First-principles data

* hydroxylated m-HfO$_{2}$(001) at a bridging OH coverage of 7.6 nm⁻², Hf atom (in C11H24HfN3; bonded to 3 N and 5 C, and to O of the surface) of reacted HfCp(NMe2)3 (turned into C11H24HfN3 (with H from the slab, on Hf and O)), coverage 0.95 per nm²: HSE06 ΔSCF on r2SCAN+rVV10 geometries (remark: its lab check passed, but had no case like this; other products may be lower; less sure for a transition metal in a compound) core-level Hf 4f7/2 binding-energy shift (relative to the substrate's own line) 0.44 eV